First-principles data

IGZO (P2/m, #10), defect pair of a native O interstitial and a native O interstitial, cations ordered, energetically most favourable configuration at each charge by DFT (r2SCAN) (remark: the pair may not be bound; not checked against measurements) -> min eig(P_ij), elastic dipole tensor, q = +2, E_F − E_VBM = 0 (positive for expansion) 20.7 eV, middle eigenvalue of the elastic dipole tensor, charge state +2, E_F at the valence band maximum (positive for lattice expansion) 27.7 eV, largest elastic dipole eigenvalue at charge +2, Fermi energy at the valence-band maximum (positive if the lattice expands) 34.5 eV
ZrN (Fm-3m), Ge on Zr's site at the coherent twin boundary through the cations on (111) by PBEsol on r2SCAN geometries (remark: not checked against measurements; the reference site may not be converged) -> E_seg at the site nearest the fault plane, negative for binding 0.227 eV, E_seg at the most stable site near the fault, negative for binding -0.064 eV